We ran DFT-r2SCAN on Sr4Al2TaNbO12 (space group No. 139) (remark: doubtful: the cell and its end members may not have kept one structure) and found that its ΔH_mix relative to Sr2AlNbO6 (P4/mmm) and Sr2AlTaO6 (P4/mmm) is 0.112 meV per atom.